First-principles data

Calculations on Sr2Ba2IrRhO8 (space group Amm2) with SevenNet-0 (machine-learned potential) yield a formation energy from the elements of -2.0 eV per atom.
With GGA-PBEsol, we obtain for the (010) surface of InGaAlAs3 (space group Imm2) (6.2 Å film) an electron affinity χ of 4.9 eV.